amorphous Al2O3 with 7.2 OH per nm², reaction O-H* + TiCl4 → O-TiCl3* + HCl (first ligand exchange), 1.11 nm² cell by r2SCAN+rVV10 (remark: one patch of a glass that a learned potential made; other bonds change too) → H-Cl distance at the transition state (a bond that the reaction forms) 1.69 Å, Ti-O distance at the transition state (a bond that the reaction forms) 1.84 Å, O-H distance at the transition state (a bond that the reaction breaks) 1.11 Å, Ti-Cl distance at the transition state (a bond that the reaction breaks) 3.13 Å, lower bound on the transition state's imaginary frequency 86 cm-1
α-cristobalite SiO2(101) with 4.9 single silanols per nm², reaction O-H* + VCl4 → O-VCl3* + HCl (first ligand exchange), 1.63 nm² cell by r2SCAN+rVV10 → H-Cl distance at the transition state (a bond that the reaction forms) 1.65 Å, V-O distance at the transition state (a bond that the reaction forms) 1.89 Å, O-H distance at the transition state (a bond that the reaction breaks) 1.12 Å, V-Cl distance at the transition state (a bond that the reaction breaks) 3.09 Å, lower bound on the transition state's imaginary frequency 82 cm-1